DFT results

Within rev-vdW-DF2//r²SCAN+rVV10, the reaction [C6H13S]* + HfCl4 → Cl* + [C6H13S]HfCl3 at a full inhibitor layer of hexanethiol (bound by HexSH → C6H13S* + ½ H2; 6.1 per nm²), less one molecule per cell, on clean (110) surface of tungsten (surface cell area 1.48 nm²) (remark: not checked against measurements; from a constrained structure, not a true saddle; the reference layer relaxed to a lower form; the top may be a constrained point on the way into the layer) is found to have a transition-state energy relative to the separated reactants of 1.86 eV. Within optB88-vdW//r²SCAN+rVV10, the reaction Ru(tmm)(CO)3 → C7H5O3Ru* + H* (by C-H scission; Ru(tmm)(CO)3 = tricarbonyl(trimethylenemethane)ruthenium) at a full inhibitor layer of methanethiol (bound by MeSH → CH3S* + ½ H2; 6.3 per nm²) on clean (0001) surface of ruthenium (surface cell area 1.57 nm²) (remark: not checked against measurements; an unconfirmed saddle; the inhibitors move aside, over an unknown barrier) is found to have a transition-state energy relative to the separated reactants of 1.94 eV, an activation energy from the adsorbed state of 2.35 eV and a shift of the transition-state energy by the inhibitor, inhibited less uninhibited surface, each at its best site of 4.67 eV. Within rev-vdW-DF2//r²SCAN+rVV10, the reaction [C2H3O2]* + HfCp(OMe)3 → OMe* + [C2H3O2]Hf(C5H5)(OMe)2 (HfCp(OMe)3 = (cyclopentadienyl)trimethoxohafnium) at a full inhibitor layer of acetic acid (bound by AcOH + OH* → C2H3O2* + H2O; 3.4 per nm²) on amorphous SiO₂ with 4.1 OH per 100 Å² of surface (surface cell area 1.45 nm²) (remark: not checked against measurements; one patch of a glass that a learned potential made; the slab has a lower form) is found to have a transition-state energy relative to the separated reactants of 0.15 eV, an activation energy from the adsorbed state of 0.80 eV, an E(adsorbed products) − E(separated reactants) of -1.16 eV and a reaction energy including product desorption, relative to the separated reactants of -0.37 eV. The reaction N-H* + Ru(dmpd)2 → N-Ru(dmpd)* + Hdmpd (Ru(dmpd)2 = bis(2,4-dimethylpentadienyl)ruthenium) at a full inhibitor layer of acetylacetone (enol) (bound by Hacac + NH2* → C5H7O2* + NH3; 3.4 per nm²) on amorphous Si3N4 with 4.3 NH2 and 4.3 NH per nm² (1.16 nm² cell) was studied in ωB97M-V//r²SCAN+rVV10 (remark: not checked against measurements; from a constrained structure, not a true saddle; its edge-sharing tetrahedra may be unusually reactive; one patch of a glass that a learned potential made; the slab has a lower form), where its transition-state energy relative to the separated reactants equals 9.31 eV, its activation energy from the adsorbed state equals 10.11 eV and its shift of the transition-state energy by the inhibitor, inhibited less uninhibited surface, each at its best site equals 8.73 eV. The reaction O-H* + Hf(OtBu)4 → O-Hf(OtBu)3* + tBuOH (Hf(OtBu)4 = tetrakis(tert-butoxo)hafnium) at a full inhibitor layer of acetic acid (bound by AcOH + OH* → C2H3O2* + H2O; 6.7 per nm²), less one molecule per cell, on amorphous HfO₂ with 6.7 OH per 100 Å² of surface (surface cell area 1.19 nm²) was studied in ωB97M-V//r²SCAN+rVV10 (remark: not checked against measurements; a higher saddle may lie on the way; a surface atom is drawn up, over an unknown barrier; an unconfirmed saddle; one patch of a glass that a learned potential made), where its transition-state energy relative to the separated reactants equals -0.25 eV and its shift of the transition-state energy by the inhibitor, inhibited less uninhibited surface, each at its best site equals 1.87 eV. Within HSE06-D3(BJ)//r²SCAN+rVV10, the reaction WF6 → WF5* + F* at a full inhibitor layer of bis(dimethylamino)dimethylsilane (bound by SiMe2(NMe2)2 + H* → SiC4H12N* + C2H7N; 1.8 per nm²) on amorphous Al2O3 with 7.2 OH per nm² (1.11 nm² cell) (remark: not checked against measurements; from a constrained structure, not a true saddle; one patch of a glass that a learned potential made; other bonds change too; the slab has a lower form; the top may be a constrained point on the way into the layer) is found to have a transition-state energy relative to the separated reactants of -0.20 eV and a shift of the transition-state energy by the inhibitor, inhibited less uninhibited surface, each at its best site of 1.30 eV.